Simulation summary

Crystal  Symmetry  System  Theory  Result
half-Heusler DyPtSb  -  (311)-oriented surface, top layer a half-occupied layer of Dy, then Pt and, on the other side, top layer a half-occupied layer of Dy, then Sb  r2SCAN  avg. surface energy γs 1.43 J m-2; energy separation of unfilled surface states below the conduction-band bottom 0.38 eV; isotropic part of the mean tensile surface stress 0.3 N/m
Al2 Te4 Zn1  I-4, No. 82  H interstitial defect (H_i), at the allowed chemical potentials that minimize its formation energy  r2SCAN+rVV10 with HSE06 band edges  formation energy with the Fermi level at midgap 1.63 eV
Ba1 Te3  P-42_1m, No. 113  (110)-oriented surface, top layer a half-occupied layer of Ba, then Te, from the bulk band edges  HSE06  valence band maximum below the vacuum level 3.6 eV
Fe3Co4Al  P4/mmm  neutral Co vacancy, Co-rich  r2SCAN  ΔEf 2.0 eV
Si1 Zr8  I4/mmm, No. 139  (100)-oriented surface, top layer Zr, then 2 Zr  r2SCAN  out-of-plane displacement of outer zirconium atoms (positive away from the slab centre) -0.19 Å
rock salt CaO  -  substitutional S impurity at the O site (S_O), at the allowed chemical potentials that minimize its formation energy  r2SCAN with HSE06 band edges  formation energy with the Fermi level at midgap 2.07 eV
MgTe1−xSex (x = 0.111)  F-43m, No. 216  random mixed crystal  r2SCAN+rVV10  ΔHf -1.1 eV/atom
Ag2Co3(P2O7)2  P-1  (001) surface, ending in O over Ag  r2SCAN+U  E_surf 0.6 J m-2